First-principles data

crystal  symmetry  system  method  remark  result
O2Ti  P42/mnm  brittle cleavage parallel to the (101) crystallographic plane, rutile phase, oxygen termination on both faces, cut through a 0.97 Å interlayer gap  DFT-r2SCAN  not checked against measurements; may depend on the slab's thickness  relaxed work of separation W_sep in the 1×1 surface cell (both surfaces combined) 2.52 J/m²
AlFe  Pm-3m  brittle cleavage parallel to the (111) crystallographic plane, cleaved between atomic layers 0.82 Å apart, one surface Fe-terminated and the other Al-terminated  DFT-r2SCAN  not checked against measurements; a lower, probably false magnetic state was set aside  relaxed work of separation W_sep in the 1×1 surface cell (both surfaces combined) 6.59 J/m²; unrelaxed cleavage energy (total for both faces) 6.87 J/m²; maximum traction under rigid separation 39.8 GPa; displacement jump at peak traction 0.65 Å; rigid separation energy per cut bond 0.50 eV
Cu  Fm-3m  cleavage through a sheet of Bi on Cu sites in the (111) plane, 6.03 Bi per nm² or 1 per 3 primitive cells of the plane, neutral cell, cut between atomic planes 2.06 Å apart  PBEsol on rescaled r2SCAN geometries  not checked against measurements; the guests by themselves already part the crystal  ideal work of separation to form two relaxed surfaces 1.118 J/m²
BeCu  Pm-3m  brittle cleavage parallel to the (111) crystallographic plane, cleaved between atomic layers 0.77 Å apart, one surface Cu-terminated and the other Be-terminated  PBEsol on rescaled r2SCAN geometries  not checked against measurements  relaxed work of separation W_sep in the 1×1 surface cell (both surfaces combined) 4.72 J/m²; unrelaxed cleavage energy (total for both faces) 5.16 J/m²; maximum traction under rigid separation (estimated at the r2SCAN peak-traction opening) 28.6 GPa
Ga2O3  C2/m  cleavage on the (111) plane, β-gallia-type structure, axes b < c < a, β = 104°, cut between atomic planes 1.16 Å apart, with O outermost on both sides  PBEsol on rescaled r2SCAN geometries  not checked against measurements; a lower structure may be missing  relaxed work of separation W_sep in the 1×1 surface cell (both surfaces combined) 2.79 J/m²
Rh  Fm-3m  decohesion at a (111) layer of calcium atoms substituting for rhodium, Γ_Ca = 4.0 nm⁻² (1 per 4 primitive 2D cells), cell charge q = 0, cleaved between atomic planes spaced by 2.19 Å  RPBE on rescaled r2SCAN geometries  not checked against measurements; may be of another magnetic state  ideal work of separation to form two relaxed surfaces 2.56 J/m²
Ir  Fm-3m  decohesion at a (111) layer of silver atoms substituting for iridium, Γ_Ag = 3.91 nm⁻² (1 per 4 primitive 2D cells), cell charge q = 0, cleaved between atomic planes spaced by 2.22 Å  DFT-r2SCAN  not checked against measurements  ideal work of separation to form two relaxed surfaces 4.29 J/m²
TeZn  F-43m  brittle cleavage parallel to the (110) crystallographic plane, separated between two adjacent mixed Zn–Te layers, originally 2.16 Å apart  PBEsol on rescaled r2SCAN geometries  not checked against measurements  relaxed work of separation W_sep in the 1×1 surface cell (both surfaces combined) 0.677 J/m²; unrelaxed cleavage energy (total for both faces) 1.292 J/m²; maximum traction under rigid separation (estimated at the r2SCAN peak-traction opening) 9.06 GPa
Mo  Im-3m  cleavage through a sheet of Ga on Mo sites in the (100) plane, 2.52 Ga per nm² or 1 per 4 primitive cells of the plane, neutral cell, cut between atomic planes 1.58 Å apart  r2SCAN+rVV10 on r2SCAN geometries  not checked against measurements; r2SCAN probably overstates the clean faces' magnetism  ideal work of separation to form two relaxed surfaces 6.73 J/m²
SiTi  Pnma  brittle cleavage parallel to the (011) crystallographic plane, FeB-type, b < c < a, cut at an interlayer spacing of 0.62 Å, symmetric Si termination  PBEsol on rescaled r2SCAN geometries  not checked against measurements; may be of another magnetic state  relaxed work of separation W_sep in the 1×1 surface cell (both surfaces combined) 4.80 J/m²; unrelaxed cleavage energy (total for both faces) 4.93 J/m²; maximum traction under rigid separation (estimated at the r2SCAN peak-traction opening) 34.3 GPa
Y  P63/mmc  brittle cleavage parallel to the (0001) crystallographic plane, split where the atomic layer spacing is 2.85 Å  r2SCAN+rVV10 on r2SCAN geometries  not checked against measurements  relaxed work of separation W_sep in the 1×1 surface cell (both surfaces combined) 2.44 J/m²; unrelaxed cleavage energy (total for both faces) 2.45 J/m²; maximum traction under rigid separation (estimated at the r2SCAN peak-traction opening) 8.76 GPa
F2Sr  Fm-3m  brittle cleavage parallel to the (110) crystallographic plane, fluorite-type structure, stepped cut in a 4.09 × 11.58 Å cell  r2SCAN+rVV10 on r2SCAN geometries  not checked against measurements  relaxed work of separation W_sep for the lowest-energy structure found with r2SCAN (both surfaces combined) 1.394 J/m²
S2Sn  P-3m1  brittle cleavage parallel to the (10-10) crystallographic plane, 1T, interplanar spacing at the cut 1.06 Å, S outermost on both halves  r2SCAN+rVV10  not checked against measurements  relaxed work of separation W_sep in the 1×1 surface cell (both surfaces combined) 1.141 J/m²; unrelaxed cleavage energy (total for both faces) 1.768 J/m²; maximum traction under rigid separation 12.4 GPa; displacement jump at peak traction 0.51 Å; rigid separation energy per cut bond 1.20 eV
Ge  Fd-3m  brittle cleavage parallel to the (111) crystallographic plane, split where the atomic layer spacing is 2.46 Å  HSE06 on r2SCAN geometries  not checked against measurements  relaxed work of separation W_sep in the 1×1 surface cell (both surfaces combined) 2.50 J/m²
PtSi  Pnma  brittle cleavage parallel to the (101) crystallographic plane, structure type: MnP, cell edges: b < a < c, plane spacing at cut: 0.78 Å, termination: Si (both sides)  PBEsol on rescaled r2SCAN geometries  not checked against measurements; in r2SCAN the structure is unstable, or nearly so, even before it's strained  relaxed work of separation W_sep in the 1×1 surface cell (both surfaces combined) 2.96 J/m²; unrelaxed cleavage energy (total for both faces) 3.44 J/m²; maximum traction under rigid separation (estimated at the r2SCAN peak-traction opening) 28.4 GPa
Ru  P63/mmc  decohesion at a (0001) layer of cadmium atoms substituting for ruthenium, Γ_Cd = 3.95 nm⁻² (1 per 4 primitive 2D cells), cell charge q = 0, cleaved between atomic planes spaced by 2.13 Å  RPBE on rescaled r2SCAN geometries  not checked against measurements; may be of another magnetic state  ideal work of separation to form two relaxed surfaces 3.44 J/m²